[r2SCAN molecular dynamics] free monolayer of h-BN, one impact of a neutral 5 eV F atom, incident along the normal, aimed at a point 0.1 Å from the highest B atom, on a line that passes 0.10 Å from B at the top and 1.38 Å from N at the top, slab at 0 K (remark: not checked against measurements; one trajectory, not a mean): energy along the normal that the reflected F lacks to escape = 0.15 eV, lateral kinetic energy of the reflected F (as it comes clear) = 0.43 eV